Calculated properties

## SeO2 in P42/mbc
perturbation theory for the dielectric response (r2SCAN) results
ε∞ (polaron model input): 3.92

## alpha-Li2O
r²SCAN results
ε∞ (polaron model input): 2.74
static relative permittivity εs entering the polaron model: 7.0
mean LO-phonon energy ELO: 91 meV

## double perovskite TaAlSr2O6
r²SCAN results
ε∞ (polaron model input): 4.02
static relative permittivity εs entering the polaron model: 23.3
mean LO-phonon energy ELO: 75 meV

## RbSbO3 in R-3
perturbation theory for the dielectric response (r2SCAN) results
ε∞ (polaron model input): 3.09

## zircon-type VScO4
r²SCAN results
ε∞ (polaron model input): 4.66
static relative permittivity εs entering the polaron model: 17.6
mean LO-phonon energy ELO: 72 meV

## Be6BPO4N4 in Pmn2_1
perturbation theory for the dielectric response (r2SCAN) results
ε∞ (polaron model input): 3.63